[r²SCAN] AlNbO₄ in C2/m: static permittivity = 12.7
[r2SCAN and r2SCAN+rVV10] Ba2Ca2BiPO in I4mm: static permittivity = 21.5
[r2SCAN and HSE06] Ca2RuF8 in C2/m: static permittivity = 6.5
[r²SCAN] Hf₃Pd₄Sb₄ in I4̄2m: static permittivity = 19.6